DFT results

Q: What does PET-MAD-S 1.6 (machine-learned potential) give for Ca₄Ru₄B₃C (I4mm, no. 107)?
A: The GH is 36.43 GPa, the isotropic Young's modulus in the Voigt–Reuss–Hill (VRH) scheme is 84.79 GPa, the max. Γ phonon freq. (computed cell) is 627.5 cm⁻¹, the formation energy referenced to the P4/nmm phases of CaRuB and CaRuC is -11.16 meV per atom and the polycrystalline Poisson's ratio ν (Hill average) is 0.164.

Task: estimate the DFT-HSE06 result for the (112̄0) facet of La₂NiCuO₆ (R3̄, no. 148) (10.9-Å-thick slab) (remark: doubtful: it includes the strain energy of another functional's geometry).
Answer: surface energy 0.83 J m-2